triclinic Sn3As2Se3S3 (#1) by HSE06 -> energy of mixing from Sn3As2S6 and Sn3As2Se6 in the P-3 structure 0.756 meV/atom